Q: What does r²SCAN+U give for monoclinic violet tungsten oxide?
A: The magnetic moment per atom is 0.0 μ_B/atom.